First-principles data

Ca3Cr2O7 (Cmc21, no. 36), bands: r2scan, kelvin: 600 by r²SCAN+DMFT on the frontier bands at 600 K → instantaneous on-site magnetic moment along a single axis from dynamical mean-field theory applied to the frontier bands 1.98 μB
Y2Mo2O7 (I41/a, no. 88), u: 3.1, j: 0.32, bands: r2scan, kelvin: 600 by r²SCAN+DMFT on the frontier bands at 600 K with U = 3.1 eV and J = 0.32 eV → instantaneous on-site magnetic moment along a single axis from dynamical mean-field theory applied to the frontier bands 1.98 μB
Li2RhO3 (C2/m, no. 12), bands: r2scan, kelvin: 330 by r²SCAN+DMFT on the frontier bands at 330 K → instantaneous on-site magnetic moment along a single axis from dynamical mean-field theory applied to the frontier bands 1 μB
Y2Cr2O7 (I41/a, no. 88), bands: r2scan, kelvin: 600 by r²SCAN+DMFT on the frontier bands at 600 K → instantaneous on-site magnetic moment along a single axis from dynamical mean-field theory applied to the frontier bands 1.99 μB
Sr2MoO4 (Cmce), u: 3.1, j: 0.29, bands: r2scan, kelvin: 600 by r²SCAN+DMFT on the frontier bands at 600 K with U = 3.1 eV and J = 0.29 eV → instantaneous on-site magnetic moment along a single axis from dynamical mean-field theory applied to the frontier bands 1.82 μB
YCrO4 (I41/amd, no. 141), bands: r2scan, kelvin: 600 by r²SCAN+DMFT on the frontier bands at 600 K → instantaneous on-site magnetic moment along a single axis from dynamical mean-field theory applied to the frontier bands 1 μB
AlMoO3 (P21/m, no. 11) by r²SCAN+DMFT on the frontier bands at 600 K → instantaneous on-site magnetic moment along a single axis from dynamical mean-field theory applied to the frontier bands 2.95 μB
CaMoO3 (Pnma, no. 62), u: 3.7, j: 0.37, bands: r2scan, kelvin: 600 by r²SCAN+DMFT on the frontier bands at 600 K with U = 3.7 eV and J = 0.37 eV → instantaneous on-site magnetic moment along a single axis from dynamical mean-field theory applied to the frontier bands 1.83 μB
Ca2MoO4 (Pbca), u: 2.7, j: 0.26, bands: r2scan, kelvin: 600 by r²SCAN+DMFT on the frontier bands at 600 K with U = 2.7 eV and J = 0.26 eV → instantaneous on-site magnetic moment along a single axis from dynamical mean-field theory applied to the frontier bands 1.94 μB
LiTiO2 (C2/m), bands: r2scan, kelvin: 600 by r²SCAN+DMFT on the frontier bands at 600 K → instantaneous on-site magnetic moment along a single axis from dynamical mean-field theory applied to the frontier bands 0.99 μB